Computed values

Crystal & Symmetry & Case & Functional & Remark & Result \\
\hline
Fe4 Mn1 Ni1 & Amm2 & - & DFT (LDA) & - & electronic DOS in a window of about ±0.2 eV centered on the Fermi energy 1.519 states/eV per atom; spin polarisation in the vicinity of the Fermi level 1.73 %; highest spin moment of any atom 2.368 μB \\
Co1 Cu2 Ru1 Ti4 & P4mm & (110) surface, thickness t = 4.3 Å & DFT-PBEsol & - & electronic DOS in a window of about ±0.2 eV centered on the Fermi energy 1.142 states/eV per atom; highest spin moment of any atom 0.000 μB \\
Ag1 Cu9 & C2/m & - & DFT-HSE06 & - & electronic DOS in a window of about ±0.2 eV centered on the Fermi energy 0.225 states/eV per atom \\
V5Mo3 & P4/mmm & (110) surface, 6.4 Å film & DFT-r2SCAN & doubtful & electronic DOS in a window of about ±0.2 eV centered on the Fermi energy 1.074 states/eV per atom \\
La6In2N & - & (111) film, about 12 Å thick (on the ordered crystal's own axes), with Tl for the outermost In & vdW-DF & - & electronic DOS in a window of about ±0.2 eV centered on the Fermi energy 1.229 states/eV per atom \\
Al2 Ti3 W3 & R32 & (10$\bar{1}$0) surface, thickness t = 8.2 Å & optB88-vdW & - & electronic DOS in a window of about ±0.2 eV centered on the Fermi energy 0.979 states/eV per atom \\
Ge1 La1 P1 Ru2 & I4mm & (100) surface, thickness t = 8.3 Å & DFT-HSE06 & - & electronic DOS in a window of about ±0.2 eV centered on the Fermi energy 0.312 states/eV per atom \\
Ta (tantalum) & Im$\bar{3}$m & (311) surface, thickness t = 5.4 Å & HSE12s & - & electronic DOS in a window of about ±0.2 eV centered on the Fermi energy 0.959 states/eV per atom \\
HfZrAg & P4/nmm & - & HSE12 & - & electronic DOS in a window of about ±0.2 eV centered on the Fermi energy 0.740 states/eV per atom \\
Al2 In4 Sr3 & C2/m & (010) surface, thickness t = 9.7 Å & DFT-PBEsol & - & electronic DOS in a window of about ±0.2 eV centered on the Fermi energy 0.697 states/eV per atom \\
Au2 Ba1 La1 Sn2 & P$\bar{3}$m1 & (11$\bar{2}$0) surface, thickness t = 9.6 Å & DFT-HSE06 & - & electronic DOS in a window of about ±0.2 eV centered on the Fermi energy 0.266 states/eV per atom \\
Co4 Hf5 Pd1 & P4/mmm & (101) surface, thickness t = 9.2 Å & DFT-HSE06 & - & electronic DOS in a window of about ±0.2 eV centered on the Fermi energy 0.392 states/eV per atom; spin polarisation in the vicinity of the Fermi level 39.41 %; highest spin moment of any atom 1.811 μB \\
Ga3 La1 Zn1 & P2$_1$/m & (001) surface, thickness t = 11.4 Å & DFT-HSE06 & - & electronic DOS in a window of about ±0.2 eV centered on the Fermi energy 0.316 states/eV per atom \\
P2 Ru2 Sc1 & I4/mmm & (100) surface, thickness t = 4.0 Å & DFT-HSE06 & - & electronic DOS in a window of about ±0.2 eV centered on the Fermi energy 0.590 states/eV per atom \\
Hf2 Mg2 Ti1 & I4/mmm & (110) surface, thickness t = 6.4 Å & DFT-r2SCAN & - & electronic DOS in a window of about ±0.2 eV centered on the Fermi energy 1.213 states/eV per atom \\
Co6 Ti7 & R$\bar{3}$m & (10$\bar{1}$1) surface, thickness t = 12.5 Å & DFT-HSE06 & - & electronic DOS in a window of about ±0.2 eV centered on the Fermi energy 0.656 states/eV per atom \\
Hf5 Zn3 & P4/mmm & (110) surface, thickness t = 4.5 Å & DFT-PBEsol & - & electronic DOS in a window of about ±0.2 eV centered on the Fermi energy 1.360 states/eV per atom \\
Al1 Cu1 W1 & P3$_1$12 & - & DFT-r2SCAN & - & electronic DOS in a window of about ±0.2 eV centered on the Fermi energy 0.549 states/eV per atom \\
ZrW4Mo5 & P4/mmm & (101) surface, 12.4 Å film & HISS & - & electronic DOS in a window of about ±0.2 eV centered on the Fermi energy 0.458 states/eV per atom \\
Al1 Ca1 Cu1 & I4/mmm & (100) surface, thickness t = 8.6 Å & DFT-HSE06 & doubtful & electronic DOS in a window of about ±0.2 eV centered on the Fermi energy 0.325 states/eV per atom \\
Al2 C2 Nb3 Zr1 & P3m1 & - & DFT-HSE06 & - & electronic DOS in a window of about ±0.2 eV centered on the Fermi energy 0.334 states/eV per atom \\
Au4 Cu5 Pt1 & P4/mmm & (101) surface, thickness t = 11.0 Å & DFT-HSE06 & doubtful & electronic DOS in a window of about ±0.2 eV centered on the Fermi energy 0.267 states/eV per atom \\
Cu1 Pd2 Ta1 & I4/mmm & (100) surface, thickness t = 7.7 Å & DFT-PBEsol & - & electronic DOS in a window of about ±0.2 eV centered on the Fermi energy 0.758 states/eV per atom \\
PtGe2 & - & (110) film, about 11 Å thick, with Ni for the outermost Pt & DFT-HSE06 & - & electronic DOS in a window of about ±0.2 eV centered on the Fermi energy 0.274 states/eV per atom \\
Cu2 Ir1 Mg4 & - & (0001) surface slab, slab thickness of about 14 Å, indexed in the ordered cell, Mg atoms nearest the surface replaced with Al & WC & - & electronic DOS in a window of about ±0.2 eV centered on the Fermi energy 0.461 states/eV per atom \\
S5 Sn4 & I4/m & (001) surface, thickness t = 5.5 Å & DFT-PBEsol & - & electronic DOS in a window of about ±0.2 eV centered on the Fermi energy 0.409 states/eV per atom \\
Ge2 Si2 Ta1 W1 & P4/mmm & (110) surface, thickness t = 9.3 Å & DFT-PBEsol & - & electronic DOS in a window of about ±0.2 eV centered on the Fermi energy 0.660 states/eV per atom \\
CoNi2Al2 & R-3m & (10-11) surface, 9.1 Å film & DFT-PBEsol & - & electronic DOS in a window of about ±0.2 eV centered on the Fermi energy 0.951 states/eV per atom; spin polarisation in the vicinity of the Fermi level -11.04 %; highest spin moment of any atom 0.218 μB \\
AgAl & Fd-3m & (001) surface, 6.0 Å film & HISS & doubtful & electronic DOS in a window of about ±0.2 eV centered on the Fermi energy 0.277 states/eV per atom \\
TiMo3 & Cmmm & (010) surface, 4.5 Å film & TASK & doubtful & electronic DOS in a window of about ±0.2 eV centered on the Fermi energy 1.121 states/eV per atom \\
Ag1 Au2 Ca3 In3 & P$\bar{6}$2m & (10$\bar{1}$0) surface, thickness t = 20.5 Å & WC & doubtful & electronic DOS in a window of about ±0.2 eV centered on the Fermi energy 0.463 states/eV per atom \\
AuCu3Al2 & I41/amd & (001) surface, 23.0 Å film & BEEF-vdW & doubtful & electronic DOS in a window of about ±0.2 eV centered on the Fermi energy 0.253 states/eV per atom \\